| Crystal | Symmetry | System | Functional | Remark | Surface energy [J/m2] |
|---|---|---|---|---|---|
| Ga2 Ge2 La1 | P-3m1 | (11-20) surface plane, film 8.8 angstroms in thickness | r2SCAN | - | 0.83 |
| Au2 Ba1 Ca2 | I4/mmm | (100) surface plane, film 9.6 angstroms in thickness | MS-PBEl | doubtful: it includes the strain energy of another functional's geometry | 0.44 |
| Au1 Cu2 Hf3 Zn3 | P-62m | (10-10) surface plane, film 6.0 angstroms in thickness | r2SCAN | - | 2.36 |
| Au2 Bi1 Sn1 | P-6m2 | (11-20) surface plane, film 6.7 angstroms in thickness | HISS | doubtful: it includes the strain energy of another functional's geometry | 0.60 |
| Ir1 Ni1 | R-3m | (10-10) surface plane, film 6.1 angstroms in thickness | HSE06 | doubtful: it includes the strain energy of another functional's geometry | 2.74 |
| BiPO4 | Cmcm | (100) surface, 10.5 Å film | HSE06 | - | 0.45 |
| N3 Sc2 Zr1 | Immm | (001) surface plane, film 4.8 angstroms in thickness | r2SCAN+D3(BJ) | - | 3.31 |
| Cu3 Ni1 | Pmmn | (001) surface plane, film 17.2 angstroms in thickness | EAM (force field) | - | 2.23 |
| Ir1 O4 Ru1 | Cmmm | (010) surface plane, film 9.5 angstroms in thickness | LDA | doubtful: it includes the strain energy of another functional's geometry | 1.85 |
| Cl1 Cs1 F1 | I4/mmm | (110) surface plane, film 12.0 angstroms in thickness | LDA | doubtful: it includes the strain energy of another functional's geometry | 0.16 |
| InBP2 | P3m1 | (11-20) surface, 9.0 Å film | r2SCAN | - | -0.12 |
| ordered AlP0.5As0.25Sb0.25 | P3m1 | (11-20) surface plane, film 4.0 angstroms in thickness | r2SCAN+rVV10 | - | 0.71 |